Calculated properties

* aqueous cleavage of the Hf-O bond of Hf(OH)3-OAl(OH)2(H2O) (a cluster model of doped or mixed HfO2) by HCl, 1 M pre-complexed etchant, +3 explicit H2O, new metal-ligand bond forms first: ωB97M-V/C-PCM//B3LYP-D4 (remark: this method missed its lab check; includes the metal's uptake of water; the metal may hold too few waters; forms with a further bridge, which can be much lower, were left out) G_rel of the reactant complex (RC) at 25 °C, with the infinitely separated reactants set to zero -130.8 kJ/mol, Gibbs free energy of the first transition state (Hf-Cl bond formation) relative to the separated reactants at 25 °C -102.1 kJ/mol, intermediate free energy referenced to the free reactants (bond not yet broken, entering group other than water bonded to the metal, 25 °C) -140.2 kJ/mol, free energy of the second transition state (Hf–O bond breaking) relative to the isolated reactants at 25 °C -80.2 kJ/mol, free energy of the product complex with respect to the isolated reactants at 25 °C -131.4 kJ/mol